AuAl2 (space group Fm-3m), F trapped at a vacancy of Al by RPBE on rescaled r²SCAN geometries (remark: not checked against measurements; it has a very soft mode at the vacancy, so its vibrations are rough) -> log10 of the vacancies per host atom needed to trap half of the F (100 °C) -10.9, log10 of the vacancies per host atom needed to trap half of the F (400 °C) -6.1, log10 of the vacancies per host atom needed to trap half of the F (800 °C) -3.9
TaSi2 (space group P6222), F trapped at a vacancy of Si by PBEsol on rescaled r²SCAN geometries (remark: not checked against measurements) -> log10 of the vacancies per host atom needed to trap half of the F (100 °C) -38.1, log10 of the vacancies per host atom needed to trap half of the F (400 °C) -21.2, log10 of the vacancies per host atom needed to trap half of the F (800 °C) -13.4
molybdenum (space group Im-3m), vacancy-trapped fluorine by r2SCAN (remark: not checked against measurements) -> log10 of the vacancies per host atom needed to trap half of the F (100 °C) -47.9, log10 of the vacancies per host atom needed to trap half of the F (400 °C) -26.9, log10 of the vacancies per host atom needed to trap half of the F (800 °C) -17.2
HfN (space group Fm-3m), F trapped at a vacancy of Hf by RPBE on rescaled r²SCAN geometries (remark: not checked against measurements) -> log10 of the vacancies per host atom needed to trap half of the F (100 °C) -21.8, log10 of the vacancies per host atom needed to trap half of the F (400 °C) -12.6, log10 of the vacancies per host atom needed to trap half of the F (800 °C) -8.4
niobium trialuminide (space group I4/mmm), V_Al–F complex, the lowest of the inequivalent Al sites by r²SCAN+rVV10 on rescaled r²SCAN geometries (remark: not checked against measurements) -> log10 of the vacancies per host atom needed to trap half of the F (100 °C) -21.8, log10 of the vacancies per host atom needed to trap half of the F (400 °C) -12.4, log10 of the vacancies per host atom needed to trap half of the F (800 °C) -8.1
IrAl (space group Pm-3m), V_Ir–F complex by RPBE on rescaled r²SCAN geometries (remark: not checked against measurements; the real crystal is probably full of vacancies, unlike this ideal one) -> log10 of the vacancies per host atom needed to trap half of the F (100 °C) -46.3, log10 of the vacancies per host atom needed to trap half of the F (400 °C) -26.2, log10 of the vacancies per host atom needed to trap half of the F (800 °C) -16.8
RuAl (space group Pm-3m), F trapped at a vacancy of Al by r²SCAN+rVV10 on rescaled r²SCAN geometries (remark: not checked against measurements; the lone vacancy reconstructs, with one Ru atom moved from its own site to a site of Al) -> log10 of the vacancies per host atom needed to trap half of the F (100 °C) -43.3, log10 of the vacancies per host atom needed to trap half of the F (400 °C) -24.2, log10 of the vacancies per host atom needed to trap half of the F (800 °C) -15.3
Ru2Al3 (space group I4/mmm), V_Ru–F complex by RPBE on rescaled r²SCAN geometries (remark: not checked against measurements) -> log10 of the vacancies per host atom needed to trap half of the F (100 °C) -40.1, log10 of the vacancies per host atom needed to trap half of the F (400 °C) -22.2, log10 of the vacancies per host atom needed to trap half of the F (800 °C) -14.0